Simulation summary

| Formula | Symmetry | System | Method | Computed minimum direct energy gap [eV] |
|---|---|---|---|---|
| InAlSn₂O₆ (indium aluminum tin oxide) | R3 | - | DFT-PBEsol | 1.562 |
| PbZrO₂Se | P4mm | +2% (100) biaxial strain, out-of-plane dimension fixed | PBE0@PBE | 3.826 |